Simulation summary

Ta8Sn in R-3, (10-11) surface | DFT-r2SCAN | surface energy 2.3 J m⁻²